{"compound": "tetragonal Lu2 Ni4 P3 Si1", "space_group": "P4mm", "method": "r²SCAN", "width of the hyperbolic energy window [eV]": 0.00, "C*ab": 5, "lightness L*": 71, "CIELAB red–green component": 5, "yellowness (b*)": 2, "lowest principal plasma energy [eV]": 4.23}
{"compound": "tetragonal Se2 Sn1 Te2 Y1", "space_group": "P4/nmm", "method": "r2SCAN+rVV10", "width of the hyperbolic energy window [eV]": 1.17, "C*ab": 5, "lightness L*": 74, "CIELAB red–green component": -5, "yellowness (b*)": -1, "lowest principal plasma energy [eV]": 0.23}
{"compound": "trigonal In1 Pd2 Se3", "space_group": "P-3m1", "method": "r2SCAN+rVV10", "width of the hyperbolic energy window [eV]": 0.00, "C*ab": 2, "lightness L*": 79, "CIELAB red–green component": 0.00, "yellowness (b*)": -2, "lowest principal plasma energy [eV]": 2.63}
{"compound": "cubic Cd2 Li1 Mg1", "space_group": "Fm-3m", "method": "r²SCAN", "width of the hyperbolic energy window [eV]": 0.00, "C*ab": 1, "lightness L*": 95, "CIELAB red–green component": -1, "yellowness (b*)": 0.00, "lowest principal plasma energy [eV]": 8.04}
{"compound": "hexagonal Nb3 Rh1 Se6", "space_group": "P6322", "method": "r²SCAN", "width of the hyperbolic energy window [eV]": 0.00, "C*ab": 1, "lightness L*": 69, "CIELAB red–green component": 0.00, "yellowness (b*)": 0.00, "lowest principal plasma energy [eV]": 1.26}
{"compound": "rhombohedral Y2 Zn17", "space_group": "R-3m", "method": "r²SCAN", "width of the hyperbolic energy window [eV]": 0.00, "C*ab": 6, "lightness L*": 82, "CIELAB red–green component": 1, "yellowness (b*)": -6, "lowest principal plasma energy [eV]": 4.38}
{"compound": "Mg3Pd4Tl", "space_group": "Im-3m", "method": "r²SCAN", "width of the hyperbolic energy window [eV]": 0.00, "C*ab": 14, "lightness L*": 80, "CIELAB red–green component": 9, "yellowness (b*)": 10, "lowest principal plasma energy [eV]": 5.62}
{"compound": "ScZr2CTe", "space_group": "Cmcm", "method": "r²SCAN", "width of the hyperbolic energy window [eV]": 0.00, "C*ab": 8, "lightness L*": 71, "CIELAB red–green component": 4, "yellowness (b*)": 7, "lowest principal plasma energy [eV]": 2.39}